Calculated properties

formula & system & theory & remark & n$_s$(defect) − n$_s$(no defect) within the same atom's sphere \\
\hline
amorphous In-Ga oxide (In:Ga = 1:2) & Ga atom (with a share of the trapped electrons; neighbours O at 1.84, 1.95 and 2.05 Å; nearest metal Ga at 2.63 Å; 1.49 Å from the defect) at an O vacancy (charge 0; the missing O was bonded to 3 Ga; nearest metals Ga at 1.5 Å, Ga at 1.5 Å, Ga at 2.4 Å, Ga at 3.0 Å and Ga at 3.0 Å) & r²SCAN & a learned potential made the glass & 0.13 \\